[LDA] trigonal AlBPSb [P3m1]: formation energy = -0.09 eV per atom
[PBEsol] hexagonal TaReMoP₃ [P-6]: formation energy = -0.70 eV per atom
[r2SCAN+SOC] hexagonal RuMo₃N₄ [P-6m2]: formation energy = -0.14 eV per atom
[BLYP] trigonal GaCuS₂ [P3m1]: formation energy = -0.44 eV per atom
[PBE] rhombohedral GaAlAs₂ [R-3m] (remark: doubtful: it includes the strain energy of another functional's geometry): formation energy = -0.11 eV per atom
[vdW-DF-cx] Ca3NTl [Pm-3m]: formation energy = -0.88 eV per atom
[MS2] cubic MgZn₃O₄ [P-43m] (remark: doubtful: it includes the strain energy of another functional's geometry): formation energy = -1.68 eV per atom
[PET-MAD-S 1.6 (machine-learned potential)] cubic Ca₃SbCl₃ [Pm-3m]: formation energy = -2.17 eV per atom
[PET-MAD-S 1.6 (machine-learned potential)] cubic NbZn₂ [Fd-3m]: formation energy = -0.25 eV per atom
[PBE+D3(BJ)] rhombohedral CdGeN₂ [R-3m]: formation energy = 0.11 eV per atom
[PBEsol] AuPd2Sn [P-6m2] (remark: doubtful: it relaxed to a cell whose proportions differ from the given one's by over 8%): formation energy = -0.21 eV per atom
[PBEsol] trigonal WNbCSi [P3m1]: formation energy = -0.20 eV per atom